Simulation summary

Q: What does HSE give for tetragonal BaO2 (I4/mmm)?
A: The calculated E$_g$ (direct) is 3.82 eV.

Task: estimate the HSEsol result for Mg3ZnSe4 (P-43m).
Answer: calculated E$_g$ (direct) 3.14 eV, calculated density 3.78 g/cm³ and E$_{compound}$ − E$_{competing}$ phases 34 meV per atom

Q: What does HSE give for La$_4$O$_4$Te$_3$ (Amm2)?
A: The calculated E$_g$ (direct) is 1.38 eV, the calculated density is 6.48 g/cm³ and the E$_{compound}$ − E$_{competing}$ phases is 51 meV per atom.

Q: What does HSE give for NaYS$_2$ (R-3m)?
A: The calculated E$_g$ (direct) is 4.17 eV, the calculated density is 3.23 g/cm³ and the E$_{compound}$ − E$_{competing}$ phases is -153 meV per atom.

Q: What does HSE give for monoclinic BiIr₂SbS₂ (P2₁)?
A: The calculated E$_g$ (direct) is 1.98 eV.

Q: What does HSE give for TlBa$_2$TaO$_6$ (Fm-3m)?
A: The calculated E$_g$ (direct) is 4.17 eV.

Q: What does HSE give for CaPb$_3$Se$_4$ (Pm-3m)?
A: The calculated E$_g$ (direct) is 0.73 eV.

When BaGa2SnSe6 (trigonal, R3) is measured, the band gap is 1.95 eV and the density is 5.253 g/cm³ (153 K, X-ray density).
Q: What does HSEsol give for BaGa$_2$SnSe$_6$ (P1)?
A: The calculated E$_g$ (direct) is 2.52 eV, the calculated density is 5.27 g/cm³ and the E$_{compound}$ − E$_{competing}$ phases is 30 meV per atom.

Task: estimate the HSE result for CaHo2ZrN4 (Fmm2) (remark: 4f levels left out).
Answer: calculated E$_g$ (direct) 1.80 eV

Q: What does GGA-PBE give for Cs$_2$TlBr$_3$ (C2/m)?
A: The calculated E$_g$ (direct) is 3.73 eV.

Task: estimate the HSE result for LiAl(CO$_3$)$_2$ (C2/c).
Answer: calculated E$_g$ (direct) 7.04 eV

Q: What does HSE give for Ra2LaPaO6 (C2/m)?
A: The calculated E$_g$ (direct) is 5.20 eV.